PBEsol on HSE06 bands predicts that conduction electrons in rock-salt magnesium sulfide has an energy of the highest-frequency phonon mode of 51 meV.

DFT (r2SCAN) predicts that half-Heusler MgCuBi has an energy of the highest-frequency phonon mode of 30 meV.

DFT (r2SCAN) gives cubic Cu₄Al [P2₁3] an energy of the highest-frequency phonon mode of 46 meV.

DFT (PBEsol) gives orthorhombic Ti₅P₃ [Pnma] an energy of the highest-frequency phonon mode of 58 meV.

PBEsol on HSE06 bands predicts that electrons in MgZnO2 [Pmc21] has an energy of the highest-frequency phonon mode of 83 meV.

DFT (r2SCAN) predicts that τ-Zr₂Ni₂₁B₆ has an energy of the highest-frequency phonon mode of 70 meV.

DFT (r2SCAN) gives cubic CaIn₅O₈ [F4̄3m] an energy of the highest-frequency phonon mode of 73 meV.

DFT (r2SCAN) gives ScPdGe [P-62m] an energy of the highest-frequency phonon mode of 32 meV.

DFT (r2SCAN) predicts that tetragonal Ti₄Ru₅Zn [P4/mmm] has an energy of the highest-frequency phonon mode of 47 meV.

DFT (r2SCAN) predicts that Ge5Te6 [R-3m] has an energy of the highest-frequency phonon mode of 25 meV.

PBEsol + SOC predicts that hexagonal CaZnSn [P6₃mc] has an energy of the highest-frequency phonon mode of 28 meV.

DFT (r2SCAN) gives La12Ni6Zn [Im-3] an energy of the highest-frequency phonon mode of 20 meV.

PBEsol on HSE06 bands gives electrons in rutile GeO2 [P42/mnm] an energy of the highest-frequency phonon mode of 102 meV.

PBEsol on HSE06 bands + SOC gives conduction electrons in B20 ruthenium monosilicide an energy of the highest-frequency phonon mode of 59 meV.

DFT (r2SCAN) predicts that monoclinic Ba₂Ni₅Ge₄ [C2/m] has an energy of the highest-frequency phonon mode of 39 meV.

DFT (r2SCAN) predicts that monoclinic CaGa₄ [C2/m] has an energy of the highest-frequency phonon mode of 32 meV.

DFT (r2SCAN) gives tetragonal CaPt₃P [P4/nmm] an energy of the highest-frequency phonon mode of 58 meV.

DFT (r2SCAN) predicts that tetragonal Mg₃Pd₄Zn [I4/mmm] has an energy of the highest-frequency phonon mode of 42 meV.

DFT (r2SCAN) predicts that tetragonal CaRh₂Ge₂ [I4/mmm] has an energy of the highest-frequency phonon mode of 33 meV.

DFT (r2SCAN) predicts that hexagonal SmPtSn [P6̄2m] has an energy of the highest-frequency phonon mode of 22 meV.

DFT (r2SCAN) predicts that cubic ZrTi₃N₄ [Pm3̄m] has an energy of the highest-frequency phonon mode of 90 meV.

PBEsol on HSE06 bands gives free holes in anatase titanium dioxide (remark: The power factor isn't converged with the carriers' mesh of wavevectors) an energy of the highest-frequency phonon mode of 112 meV.

DFT (r2SCAN) predicts that tetragonal Sc₄GeSe₃ [I4/mmm] has an energy of the highest-frequency phonon mode of 32 meV.

DFT (r2SCAN) predicts that CsCl-type YTl [Pm3̄m] has an energy of the highest-frequency phonon mode of 20 meV.